Computed values

At the r2SCAN+rVV10 level, the band of the rock of CH3 bonded to N (the 2nd highest in wavenumber of 3 such; 2 modes per cell) at the reacting site after the step O-SiMe3* + ZrCp(NMe2)3 → O-Zr(C5H5)(NMe2)2* + SiMe3(NMe2) (earlier: SiMe3(NMe2) binds at O-H and loses NMe2 as HNMe2) on Q³ α-cristobalite SiO2(101) surface (4.9 SiOH nm⁻²) (1.6 nm² per periodic cell) (remark: such values missed their lab check in r2SCAN+rVV10; the product may have lower forms) shows a position of the band's lowest-lying mode in the harmonic approximation of 1142 cm^-1 and a harmonic vibrational frequency of the band's highest mode of 1158 cm^-1.